{"compound": "ScPd6Cu5", "space_group": "Cmmm", "method": "r²SCAN", "mean Sc Bader volume [Å3]": 9.4, "mean Pd Bader volume [Å3]": 16.5, "mean Cu Bader volume [Å3]": 11.4}
{"compound": "WCrNiIr", "space_group": "Pmmm", "method": "r²SCAN", "mean W Bader volume [Å3]": 13.9, "mean Cr Bader volume [Å3]": 9.6, "mean Ni Bader volume [Å3]": 11.2, "mean Ir Bader volume [Å3]": 17.7}
{"compound": "La2Fe25P12", "space_group": "Pbam", "method": "r²SCAN", "mean La Bader volume [Å3]": 19.8, "mean Fe Bader volume [Å3]": 10.6, "mean P Bader volume [Å3]": 15.3}
{"compound": "MnZr2N3", "space_group": "Immm", "method": "r²SCAN", "mean Mn Bader volume [Å3]": 10.1, "mean Zr Bader volume [Å3]": 11.1, "mean N Bader volume [Å3]": 11.4}
{"compound": "Ni2RhPt6", "space_group": "C2/m", "method": "r²SCAN", "mean Ni Bader volume [Å3]": 10.3, "mean Rh Bader volume [Å3]": 14.0, "mean Pt Bader volume [Å3]": 15.9}
{"compound": "C12H15N7O2", "space_group": "P2_1/m", "method": "r2SCAN+rVV10", "mean C Bader volume [Å3]": 7.6, "mean H Bader volume [Å3]": 5.6, "mean O Bader volume [Å3]": 17.1, "mean N Bader volume [Å3]": 14.0}
{"compound": "Rb2HgIn2I6", "space_group": "P-1", "method": "r2SCAN+rVV10", "mean Rb Bader volume [Å3]": 30.5, "mean Hg Bader volume [Å3]": 30.9, "mean In Bader volume [Å3]": 23.4, "mean I Bader volume [Å3]": 52.2}
{"compound": "Ba2Mg3In5", "space_group": "P-4m2", "method": "r²SCAN", "mean Ba Bader volume [Å3]": 30.3, "mean Mg Bader volume [Å3]": 10.3, "mean In Bader volume [Å3]": 41.2}
{"compound": "ZrVP", "space_group": "Pnma", "method": "r²SCAN", "mean Zr Bader volume [Å3]": 14.1, "mean V Bader volume [Å3]": 12.2, "mean P Bader volume [Å3]": 19.6}
{"compound": "BaNiIn6", "space_group": "P4/mmm", "method": "r²SCAN", "mean Ba Bader volume [Å3]": 28.7, "mean Ni Bader volume [Å3]": 17.5, "mean In Bader volume [Å3]": 26.5}
{"compound": "CrZn6", "space_group": "Fm-3m", "method": "r²SCAN", "mean Cr Bader volume [Å3]": 12.4, "mean Zn Bader volume [Å3]": 15.8}
{"compound": "Sm2Ta2O7Cl2", "space_group": "C2/m", "method": "r²SCAN", "mean Sm Bader volume [Å3]": 15.0, "mean Ta Bader volume [Å3]": 9.3, "mean O Bader volume [Å3]": 12.8, "mean Cl Bader volume [Å3]": 24.7}
{"compound": "Sr2FeTiO6", "space_group": "P4/mmm", "method": "r2SCAN+U", "mean Sr Bader volume [Å3]": 15.3, "mean Fe Bader volume [Å3]": 6.7, "mean Ti Bader volume [Å3]": 6.6, "mean O Bader volume [Å3]": 12.2}
{"compound": "RbAgSnTe3", "space_group": "P2_1/m", "method": "r2SCAN+rVV10", "mean Rb Bader volume [Å3]": 29.1, "mean Ag Bader volume [Å3]": 21.3, "mean Sn Bader volume [Å3]": 21.0, "mean Te Bader volume [Å3]": 43.2}
{"compound": "La2YAg2", "space_group": "P4/mbm", "method": "r²SCAN", "mean La Bader volume [Å3]": 26.8, "mean Y Bader volume [Å3]": 27.6, "mean Ag Bader volume [Å3]": 32.4}
{"compound": "trirutile MgTa2O6", "method": "r²SCAN", "mean Mg Bader volume [Å3]": 4.7, "mean Ta Bader volume [Å3]": 8.9, "mean O Bader volume [Å3]": 13.3}
{"compound": "Co3RhS6", "space_group": "R-3", "method": "r²SCAN", "mean Co Bader volume [Å3]": 9.1, "mean Rh Bader volume [Å3]": 14.2, "mean S Bader volume [Å3]": 19.0}
{"compound": "Y3CuS2", "space_group": "Immm", "method": "r²SCAN", "mean Y Bader volume [Å3]": 15.9, "mean Cu Bader volume [Å3]": 29.3, "mean S Bader volume [Å3]": 27.1}
{"compound": "La2Ag5Al5", "space_group": "Pmmm", "method": "r²SCAN", "mean La Bader volume [Å3]": 22.9, "mean Ag Bader volume [Å3]": 22.8, "mean Al Bader volume [Å3]": 16.0}
{"compound": "OsO3F2", "space_group": "P2_1/c", "method": "r2SCAN+rVV10", "mean Os Bader volume [Å3]": 9.3, "mean O Bader volume [Å3]": 13.9, "mean F Bader volume [Å3]": 12.6}
{"compound": "ordered BaZn2Ge1.5Si0.5", "space_group": "P-4m2", "method": "r²SCAN", "mean Ba Bader volume [Å3]": 25.2, "mean Zn Bader volume [Å3]": 16.7, "mean Ge Bader volume [Å3]": 24.4, "mean Si Bader volume [Å3]": 22.8}
{"compound": "AuIn2", "space_group": "P2_1/m", "method": "r²SCAN", "mean Au Bader volume [Å3]": 25.4, "mean In Bader volume [Å3]": 21.0}
{"compound": "VBr2", "space_group": "P-3m1", "method": "r2SCAN+U+rVV10", "mean V Bader volume [Å3]": 12.1, "mean Br Bader volume [Å3]": 32.3}
{"compound": "ScMgNiRh", "space_group": "F-43m", "method": "r²SCAN", "mean Sc Bader volume [Å3]": 10.2, "mean Mg Bader volume [Å3]": 5.4, "mean Ni Bader volume [Å3]": 19.4, "mean Rh Bader volume [Å3]": 25.7}
{"compound": "Mg4ZrN4", "space_group": "P-1", "method": "r²SCAN", "mean Mg Bader volume [Å3]": 5.5, "mean Zr Bader volume [Å3]": 12.5, "mean N Bader volume [Å3]": 20.2}
{"compound": "Sr4Ti3O10", "space_group": "I4/mmm", "method": "r²SCAN", "mean Sr Bader volume [Å3]": 15.9, "mean Ti Bader volume [Å3]": 6.7, "mean O Bader volume [Å3]": 13.1}
{"compound": "Ti2ZnGe3", "space_group": "Amm2", "method": "r²SCAN", "mean Ti Bader volume [Å3]": 10.8, "mean Zn Bader volume [Å3]": 14.3, "mean Ge Bader volume [Å3]": 19.4}
{"compound": "RbMoF4", "space_group": "P2_1/c", "method": "r2SCAN+U", "mean Rb Bader volume [Å3]": 26.0, "mean Mo Bader volume [Å3]": 13.1, "mean F Bader volume [Å3]": 15.1}
{"compound": "RbPrHP3O10", "space_group": "P-1", "method": "r²SCAN", "mean Rb Bader volume [Å3]": 27.2, "mean Pr Bader volume [Å3]": 16.6, "mean H Bader volume [Å3]": 1.4, "mean P Bader volume [Å3]": 2.9, "mean O Bader volume [Å3]": 16.7}
{"compound": "BaBr4", "space_group": "P-1", "method": "r2SCAN+rVV10", "mean Ba Bader volume [Å3]": 27.2, "mean Br Bader volume [Å3]": 34.1}
{"compound": "La2RhAg2", "space_group": "C2/m", "method": "r²SCAN", "mean La Bader volume [Å3]": 23.9, "mean Rh Bader volume [Å3]": 23.5, "mean Ag Bader volume [Å3]": 26.4}
{"compound": "Ca3Rh2Pd2As4", "space_group": "P-3m1", "method": "r²SCAN", "mean Ca Bader volume [Å3]": 13.8, "mean Rh Bader volume [Å3]": 20.9, "mean Pd Bader volume [Å3]": 23.3, "mean As Bader volume [Å3]": 24.2}